compound & symmetry & case & functional & result \\
\hline
SrAg4Au & P-6m2 & - & r2SCAN meta-GGA & bulk modulus 77 GPa \\
Sn$_2$Bi$_2$Se$_5$ & P-3m1 & - & r2SCAN meta-GGA & volume 29.0 Å³ per atom \\
Be$_7$Cu$_6$ & R-3m & - & r2SCAN meta-GGA & formation energy -0.11 eV per atom \\
Tl3AsS3 & P213 & (111) surface & r2SCAN+rVV10 & surface energy 0.35 J/m² \\